Compound, Case, Method, Remark, Length of the new Ge-F bond in the product [Å]
"Ge(100)-(2×1), with one F on each dimer atom", "etch step (*Ge)2(*GeF)GeF + F(g) → (*Ge)(*GeF)GeF2 + *Ge• (F• breaking the Ge-Ge back bond), 1.28 nm² cell", r2SCAN+rVV10, a structure isn't fully relaxed; its electronic state is in doubt, 1.73